missing O atom with N added, near the boundary of amorphous HfO2 on amorphous InGaZn4O7, 0.9 Å into the a-InGaZn4O7 from interface 2 by DFT-r2SCAN (remark: one site in one model; one charge is only metastable; the glass itself may hold the carrier; includes a wider rearrangement of the stack; the same calculation in HSE06 missed its lab check) => transition level above valence band of amorphous InGaZn4O7 (+4/+3) 1.37 eV, transition level above valence band of amorphous InGaZn4O7 (+2/+1) 1.41 eV
near-interfacial V_O in an amorphous Al2O3/InGaZn4O7 bilayer, both layers amorphous, 2.2 Å into the a-InGaZn4O7 from interface 1 by TASK (remark: one site in one model; a metastable level in HSE06; the glass itself may hold the carrier; the same calculation in HSE06 missed its lab check) => transition level above valence band of amorphous InGaZn4O7 (+1/0) 0.60 eV